Within r2SCAN+rVV10, a surface Mo atom (bonded to 10 Mo, and to C of the adsorbate; level with the adsorbate-free surface's top heavy atom) beside intact adsorbed CO on clean Mo(110) (adsorbate coverage of 0.89 per nm²) is found to have a shortest bond length Mo-Mo of 2.69 Å, a longest bond length Mo-Mo of 3.16 Å and a bond length Mo-C (to the adsorbate) of 1.96 Å.